- MoRu6Al5 in Immm, (001) surface, 19.0 Å film: DFT-LDA average DOS within approximately ±0.2 eV of the Fermi level 0.573 states/eV per atom
- hexagonal Ca₃Mg₄ in P6₃/m: PET-OMat-S (machine-learned potential) formation enthalpy 0.0 eV atom⁻¹
- trigonal InGa₃P₂As₂ in P3m1, neutral phosphorus antisite on the arsenic site (next to 4 Ga), 32-atom cell: GGA-PBEsol calculated widest band gap in the vicinity of the Fermi level 0.545 eV, calculated gap between the highest occupied and lowest unoccupied levels 0.545 eV
- tetragonal LaRuFeSi₂ in I-4m2, lanthanum-site yttrium, 1 in 5: r2SCAN meta-GGA ΔE_sub -0.1 eV
- BaLaNi2As2 in P-3m1, (11-20) surface, 4.1 Å film: r2SCAN meta-GGA mean nearest-neighbour distance 2.485 Å, film thickness (nucleus to nucleus) 2.476 Å, shortest interatomic distance d_min 2.253 Å
- Ag4Hg3Sn2Se9 in P1: HSE06 hybrid DFT calculated widest band gap in the vicinity of the Fermi level 0.207 eV, calculated gap between the highest occupied and lowest unoccupied levels 0.207 eV
- monoclinic RbNaZnS₂ in C2/c, (001) slab, 10.6 Å film: HISS+SOC calculated minimum direct energy gap 3.585 eV
- cubic La₂CrGa₆ in Fm-3m: GGA-PBEsol (remark: not the ground state) electron spin polarization in an energy window around E_F 45.78 %, Hill-averaged shear modulus G_H 43.21 GPa, Hill Young's modulus E_H 109.5 GPa, single-crystal elastic constant C11 178.3 GPa, single-crystal elastic constant C12 28.53 GPa, single-crystal elastic constant C44 29.38 GPa
- Ga₄N₃P, (11-20)-oriented film, about 8 Å thick (on the ordered crystal's own axes), with As for the outermost P: BEEF-vdW electron affinity χ 4.5 eV
- cubic CaF₂ (calcium fluoride) in Fm-3m, (311) slab, 21.2 Å film: GGA-PBEsol surface formation energy 1.0 J m⁻²; vs expt.: CaF2 (fluorite, Fm-3m): surface energy 0.45 J/m² (controlled cleavage)
- trigonal Fe₂Ni₇ in P-31m: BEEF-vdW average DOS within approximately ±0.2 eV of the Fermi level 0.982 states/eV per atom, electron spin polarization in an energy window around E_F -69.80 %, maximum atom-resolved spin moment 2.671 Bohr magnetons
- Mg2ScSn3 in Cmmm, (100) surface, 6.7 Å film: DFT-LDA WF 4.2 eV
- YAuSi in P-6m2, neutral Si-on-Au antisite, 36-atom cell, from the pure elements: r2SCAN meta-GGA E_form 0.5 eV
- Sr2PdPt3Sb4 in P-4m2: DFT-LDA average DOS within approximately ±0.4 eV of the Fermi level 0.478 states/eV per atom
- orthorhombic SrN₆ in Fddd, (010) slab, 8.6 Å film: GGA-PBEsol VBM depth below vacuum 5.6 eV
- hexagonal Ta₂VFe₃ in P6₃/mmc: vdW-DF2 average DOS within approximately ±0.4 eV of the Fermi level 1.381 states/eV per atom, electron spin polarization in an energy window around E_F -12.13 %, maximum atom-resolved spin moment 1.066 Bohr magnetons